Computed values

Q: What does r²SCAN on HSE06 geometries give for a Mn–Ga defect pair (Mn_i–Ga_Si) in c-Si (charge +1, spin 5/2, about C3v symmetry, nucleus: Si with 4 Si at 2.36 to 2.42 Å and 1 Mn at 2.82 Å, 2.82 Å from the atom with the most spin, mean of 3 alike) (remark: the isotropic part lacks core polarization)?
A: The Si-29 contact hyperfine constant is -4.89 MHz and the anisotropic ²⁹Si hyperfine constant b (A∥ = a + 2b) is -1.00 MHz.

Task: estimate the ωB97X-D3(BJ) result for the prereaction complex for gas-phase formation of RuH(PH2)(CO)4 from Ru(CO)4 and PH3 by oxidative addition (OA) (singlet spin state).
Answer: ΔS(298 K, 1 bar) relative to separated reactants -153.1 J/(mol K) and Hirshfeld group charge Q of the atoms originating from the first reactant -0.12 e

Task: estimate the LDA result for a perovskite cell of 8 BaTiO3 units with co-substitution of 1 Ba by Na and 1 Ti by Ta (single SQS, zero stress, space group Cm, pseudocubic a ≤ b ≤ c) (remark: the same calculation in r2SCAN+rVV10 missed its lab check; the cell is polar, so this may be a frozen ferroelectric's response).
Answer: soft-mode frequency along the a axis 157 1/cm, soft phonon frequency for polarization along b 157 1/cm, soft-mode frequency ω_s in the c direction 200 1/cm, fractional soft-mode contribution to ε_ion along a 0.16, soft-mode fraction of the ionic dielectric tensor component ε_ion,bb 0.16 and soft-mode fraction of the ionic dielectric constant along c 0.25

Q: What does r²SCAN+rVV10//rev-vdW-DF2 give for the reaction Mo(CH3NCH2)(N(CH3)2)* → Mo(N(CH3)2)* + CH3NCH2* on Si-terminated Mo3Si(110) precovered with 14.8 Si per nm² (cell cross-section 1.35 nm^2) (remark: the same calculation in rev-vdW-DF2 missed its lab check on clean surfaces' barriers; the surface itself rearranges; the layer has a lower arrangement that the search missed; the saddle has no imaginary mode on a rigid slab)?
A: The intrinsic activation energy of the surface step, from the adsorbed reactant is 0.62 eV and the reverse E_a relative to isolated adsorbed products is 1.36 eV.

Q: What does r²SCAN give for interstitial Ta in wurtzite GaN in P63mc (net spin 0 μB at charge +5 and 1 μB at charge +4) (remark: the same atoms are lower as another defect; an unsure charge correction; this method missed its lab check)?
A: The (+5/+4) defect level above the top of the valence band is 0.16 eV and the (+5/+4) defect level below the bottom of the conduction band is 2.20 eV.

Task: estimate the HSE06 result for a vacancy–Al defect pair (V_C–Al_Si) in 3C-SiC in F-43m (lowest-energy configuration for each charge state) (remark: not checked against measurements).
Answer: CTL (+1/0) referenced to the valence band edge, cell volume changed hydrostatically by -1.5% 2.087 eV, CTL (+1/0) referenced to the valence band edge, cell volume changed hydrostatically by +1.5% 2.098 eV, defect level (+1/0) above E_v with -2% biaxial strain in the (001) plane, in the energetically preferred orientation 1.797 eV, defect level (+1/0) above E_v with +2% biaxial strain in the (001) plane, in the energetically preferred orientation 1.874 eV, thermodynamic transition level (+1/0) relative to the valence band maximum, uniaxial stress along [110] giving -1% strain, energetically preferred orientation 1.963 eV and thermodynamic transition level (+1/0) relative to the valence band maximum, uniaxial stress along [110] giving +1% strain, energetically preferred orientation 1.993 eV

Q: What does PBE0-D3(BJ)/SMD//B3LYP-D4 give for the aqueous cleavage of the Si-O bond of Si(OH)2-O in the ring Si(OH)2O(SiH2O)4 (a cluster model of SiO2) by H3PO4 with H3O⁺ (3 further explicit waters, etchant at 1 mol/L, its parts already together, an alternative to the lowest path found, associative path) (remark: this method missed its lab check; the vibrations don't confirm a saddle)?
A: The Gibbs free energy of activation ΔG‡ at 25 °C for the greatest climb from the reactants or any previously reached minimum is 73.1 kJ mol⁻¹.

Task: estimate the RPBE at r²SCAN's lattice result for C on As's site next to a vacancy of As in zinc-blende GaAs in F-43m (charge 0, C1 symmetry, local vibrational mode: the 3rd highest of 3, mainly a stretch of Ga-C).
Answer: harmonic vibrational frequency (64-site supercell, single k-point) 506 1/cm

Task: estimate the r²SCAN with a full core hole result for an O atom (neighbours Ga at 1.92 Å (which has 5 O), Ga at 1.94 Å (5 O), Zn at 2.03 Å (4 O), In at 2.43 Å (6 O)) in amorphous 2:3:1 indium-gallium-zinc oxide (quenched structure 1, no defects, broadening of 1 eV, energy axis shifted so the ZnO peak matches experiment) (remark: such values missed their lab check; a learned potential made the glass).
Answer: photon energy at which the O K-edge absorption cross section first reaches 0.25 Mb 532.35 eV, O K-edge XAS intensity-weighted average energy (IWAE, 528–548 eV) 538.80 eV, 1st peak energy in O K-XANES (of 4 peaks) 534.1 eV, position of the 2nd of 4 oxygen K-edge absorption peaks 538.4 eV, O K-edge XANES peak position (peak 3 of 4) 541.4 eV and position of the 4th of 4 absorption peaks at the O K edge 544.7 eV

Task: estimate the RPBE//rev-vdW-DF2 result for the reaction CH3OH* → CH2OH* + H* on Mo(110) precovered with 12.5 CO per nm² (1.12 nm² cell) (remark: the reactant is unbound in this method, so this means little).
Answer: intrinsic activation energy of the surface step, from the adsorbed reactant 1.56 eV

Task: estimate the r²SCAN+rVV10 result for AsH3 adsorbed on bare bixbyite-structured In2O3(111) (molecularly adsorbed at 0.56 per nm²) (remark: at best metastable, as a reacted form is lower in r2SCAN+rVV10).
Answer: q_ads (Bader, net) 0.08 e and vacuum level shift upon adsorption -0.29 eV

Q: What does TASK give for an O vacancy with added N near the interface of amorphous Al2O3 on amorphous InGa3Zn2O8 (0.7 Å into the amorphous Al2O3 from interface 1) (remark: one site in one model; the glass itself may hold the carrier; includes a wider rearrangement of the stack; an unsure charge correction; the same calculation in HSE06 missed its lab check)?
A: The (+4/+1) charge transition level above the VBM of amorphous InGa3Zn2O8 is 0.19 eV.

Q: What does r²SCAN molecular dynamics give for a recoiling S atom in WS2 (2H polytype, bonded to 3 W, 150-atom cell at 0 K, at r2SCAN+rVV10's lattice, kicked along [-1 0.24 0.76 0.03], 38° from pointing at a bonded neighbour, on a line that passes 0.9 Å from the S atom 3.0 Å ahead, one trajectory after a recoil of 20.6 eV)?
A: The PKA displacement at t = 443.43 fs is 4.48 angstrom.

Q: What does HSE06 on r²SCAN+rVV10 geometries give for the polar Pca2₁ phase of HfO2 with 6.25 cat.% La and 6.25 cat.% Ta (in-plane lattice fixed to the polar phase's (001) plane at -2% biaxial strain, most stable orientation of this phase, one Hf28La2Ta2O64 special quasirandom structure) (remark: not checked against measurements)?
A: The relative energy (polar Pca2_1 film = 0) is -32.0 meV per formula unit.

Task: estimate the ωB97X-D3(BJ) result for the transition state of the gas-phase protolysis Pt(acac)2 + HN(CH3)2 → Pt(N(CH3)2)(acac) + Hacac (singlet path; Hacac: acetylacetone (enol), acac: acetylacetonate).
Answer: imaginary frequency magnitude 82 1/cm and Hirshfeld group charge Q of the atoms originating from the first reactant 0.07 e

Task: estimate the r²SCAN result for an O atom (bonded to 2 Ga and 1 Zn; 3.59 Å from the defect) at an O vacancy (charge 0; the missing O was bonded to 1 In, 1 Ga and 1 Zn; nearest metals Ga at 1.7 Å, In at 1.8 Å, Zn at 1.9 Å, Ga at 3.7 Å and In at 4.0 Å) in amorphous 1:2:1 indium-gallium-zinc oxide (remark: not checked against measurements; a learned potential made the glass; with the core hole its sign may differ).
Answer: initial-state O 1s core-level shift (CLS) from the mean O binding energy in the defect-free film -0.22 eV and initial-state chemical shift of the O 1s XPS binding energy from the same atom's defect-free value 0.01 eV

Task: estimate the binary-encounter-Bethe (BEB) theory on Hartree-Fock orbitals with an ωB97M-V threshold result for gaseous SnH2(OH)2 (name: dihydridodihydroxotin) (remark: not checked against measurements).
Answer: total cross section for ionization by electron impact at 12 eV 0.0638 Å²

Q: What does PW6B95-D3(BJ)//ωB97X-D3(BJ) give for the gas-phase ligand exchange NiH(tmeda)Cl + SiH4 → NiH2(tmeda) + SiH3Cl (tmeda: tetramethylethylenediamine) (remark: not checked against measurements; a ground state's spin is unsure)?
A: The ΔH‡(298 K) relative to separated reactants on the singlet surface is 70.4 kJ mol⁻¹.

Task: estimate the harmonic transition-state theory on rev-vdW-DF2 result for the reaction Ru(cyclo[CH2CHCHCHCHCH])(C6H6)* → Ru(C6H6)* + cyclo[CH2CHCHCHCHCH]* on Ru(0001) (remark: this method missed its lab check on barriers; an adsorbate's ring lies on the surface, and has nearly left its metal; the barrier may be far too high, as the path may not begin at the reactant's lowest pose).
Answer: decadic logarithm of the forward rate coefficient in s⁻¹ at 200 °C 3.5, decadic logarithm of the forward rate coefficient in s⁻¹ at 300 °C 5.4 and decadic logarithm of the forward rate coefficient in s⁻¹ at 400 °C 6.8

Q: What does r²SCAN give for an O atom (bonded to 1 In and 3 Zn; 3.19 Å from the defect) at an O vacancy holding two H (charge +2; as one H on metal and a hydroxyl; the missing O was bonded to 2 Ga and 1 Zn; nearest metals Ga at 1.8 Å, Ga at 1.9 Å, Zn at 2.6 Å, Zn at 3.2 Å and Ga at 3.4 Å) in amorphous In-Ga-Zn oxide (In:Ga:Zn = 1:3:6) (remark: such values missed their lab check; a learned potential made the glass)?
A: The C_Q(¹⁷O) is -2.53 MHz and the EFG asymmetry parameter η is 0.60.

Q: What does PBEsol give for O on S's site next to Ti on Mo's site in 2H-MoS2 in P63/mmc (2H polytype, at the measured lattice, charge -2, Cs symmetry)?
A: The length of the defect's O-Ti bond is 2.021 angstrom.

Q: What does RPBE on rescaled r²SCAN geometries give for a single H atom inserted into amorphous Ta50C25N25 (in one cell, at the highest saddle of the easiest endless path, with nearby atoms Ta 1.74, Ta 1.75, N 1.89, Ta 2.06 Å away, without zero-point energy) (remark: not checked against measurements; for H in metallic glasses such barriers are mostly above the measured ones; a learned potential made the glass)?
A: The E_a,perm (per atom, vs. H2 gas) is 1.12 eV and the energy barrier to diffusion E_diff is 1.49 eV.

Task: estimate the PBEsol on r²SCAN+rVV10 geometries result for a slab model of the tetragonal ZrO2 (101) surface (P42/nmc, free-standing, 6 cation layers) (indexed on a 3.6 × 3.6 × 5.2 Å cell, with 2 H2O taken up on each face, doped with 2 N for O and 1 O vacancy per 45 Å² cell, dopants in the middle layers) (remark: not checked against measurements; sensitive to the arrangement of H).
Answer: magnitude of the doping-induced change in the vacuum-level step 0.14 eV

Task: estimate the transition-state theory on RPBE with PBEsol's prefactor result for a single Mg adatom at a close-packed step on the V(110) surface (remark: the same calculation in r2SCAN+rVV10 missed its lab check on barriers; only a scale, as the barrier is under 3 kT).
Answer: single-path hop rate of a step-attached adatom along the step foot at 25 °C 1.6e+11 s⁻¹, single-path hop rate of a step-attached adatom along the step foot at 100 °C 2.8e+11 s⁻¹, single-path hop rate of a step-attached adatom along the step foot at 250 °C 5.2e+11 s⁻¹ and single-path hop rate of a step-attached adatom along the step foot at 400 °C 7.3e+11 s⁻¹